We ran MS-PBEl on Ba₂SrFeSn₂O₉ (P3m1, trigonal) (remark: doubtful: it includes the strain energy of another functional's geometry) and found that its ΔE_mix vs. P3̄m1 Sr₃FeSn₂O₉ and P3̄m1 Ba₃FeSn₂O₉ is -1.685 meV atom⁻¹.